First-principles data

RbScIn$_2$Cl$_6$ (space group R3, No. 146), neutral Cl interstitial, simulation box of 30 atoms by hybrid DFT (HSE06) (remark: doubtful: the run may have ended in a false, metastable or unconverged electronic or spin state) -> calculated widest gap near the Fermi level 2.126 eV, calculated gap between filled and empty levels 0.000 eV, net spin moment of the cell 0.000 μB, largest spin moment on one atom 0.000 μB
InGa2AlAs4 (space group I-42m), neutral Li interstitial, 32-atom cell, from the pure elements by r2SCAN+D3(BJ)-ATM -> formation energy 0.28 eV